DFT results

crystal & space group & theory & width of the Fermi-level window between the doping limits [eV] \\
\hline
SrGeO3 & Pm-3m & derived from HSE06, and from the study of doping limits (r2SCAN, against HSE06's band edges) & 2.83 \\